formula & symmetry & theory & E_form [eV atom⁻¹] \\
\hline
Zn2SnGeO6 & C2/m, #12 & GGA-PBEsol & -1.62 \\